First-principles data

compound & case & functional & remark & log10 of the forward rate constant from the adsorbed state (s⁻¹) at 250 °C \\
\hline
amorphous SiO$_2$ surface with an OH density of 4.1 nm⁻² & reaction O-H* + RuCpEt(CO)2 → O-Ru(C5H5)(CO)2* + C2H6 (RuCpEt(CO)2 = dicarbonyl(cyclopentadienyl)(ethyl)ruthenium) at a full inhibitor layer of acetic acid (bound by AcOH + OH* → C2H3O2* + H2O; 3.4 per nm²), 1.45 nm² supercell, gas pressure 10 Pa & transition-state theory on rev-vdW-DF2//r2SCAN+rVV10 & not checked against measurements; a higher saddle may lie on the way; a spectator ligand has slipped on or left its metal; an unconfirmed saddle; one patch of a glass that a learned potential made; the slab has a lower form; with estimated vibrations & -18.1 \\